{"compound": "dried amorphous SiO2 substrate with exposed, strained silicon sites and 1.4 × 10¹⁴ free OH groups per cm²", "system": "S atom (bonded to H and C, and to Si of the surface) of intact adsorbed HexSH, coverage = 0.69/nm2", "method": "PBEsol ΔSCF on r2SCAN+rVV10 geometries", "remark": "its lab check passed, but had no case like this; one small patch, and a learned potential made the glass; the surface is metastable, as it has a lower form", "binding energy E_b of the sulfur 2p3/2 level with respect to the vacuum level of the surface without adsorbates (calibrated to one measured line) [eV]": 170.70}
{"compound": "adsorbate-free Cu (111) facet", "system": "S atom (in C2H5S; bonded to C, and to 2 Cu of the surface) of the adsorbed product of the step EtSH → SEt* + H* (EtSH dissociates at a bond to H), coverage = 1.14/nm2", "method": "PBEsol ΔSCF on r2SCAN+rVV10 geometries", "remark": "its lab check passed, but had no case like this; the product may have lower forms", "S 2p3/2 binding energy (referenced to the Fermi level, calibrated to one measured line) [eV]": 161.78}